DFT results

## unsupported 6-cation-layer (111) slab cleaved from ferroelectric o-Hf₀.₅Zr₀.₅O₂ (Pca21), polar axis c, Hf and Zr in alternate planes, with 1 × (OH⁻ added on the positive face and H⁺ added on the negative face), doped with 1 Ti for Hf per 45 Å² cell, dopants in the outermost cation layer at the polarization's negative face
PBEsol on r²SCAN+rVV10 geometries results
remark: the same calculation in r2SCAN+rVV10 missed its lab check
titanium segregation energy E_seg (zero at mid-film, negative = more stable): -0.269 eV per Ti

## a free-standing (010) film of 6 cation layers cut from polar orthorhombic (Pca21) HfO2, polar axis c, 2×1 cell, bare, doped with 1 Ti for Hf per 53 Å² cell, dopants in the second cation layer at the face with the higher vacuum level before doping
PBEsol on r²SCAN+rVV10 geometries results
remark: the same calculation in r2SCAN+rVV10 missed its lab check
titanium segregation energy E_seg (zero at mid-film, negative = more stable): -0.406 eV per Ti

## a free-standing (-111) film of 6 cation layers cut from monoclinic (P21/c) ZrO2, with 2 H2O taken up on each face, doped with 1 Ti for Zr per 44 Å² cell, dopants in the second cation layer
PBEsol on r²SCAN+rVV10 geometries results
remark: the same calculation in r2SCAN+rVV10 missed its lab check
titanium segregation energy E_seg (zero at mid-film, negative = more stable): -0.010 eV per Ti